First-principles data

When the Ti–N complex (TiHf–NO) in m-hafnium(IV) oxide (charge +3, at a 3-fold site of O, C1 symmetry, local vibrational mode: the only one) is calculated with r²SCAN (remark: its lab check passed, but had no case like this; the structure may be metastable in r2SCAN), the harm. freq. is 922 cm⁻¹ and the harmonic LVM frequency (defect nitrogen as ¹⁵N instead of ¹⁴N) is 904 cm⁻¹.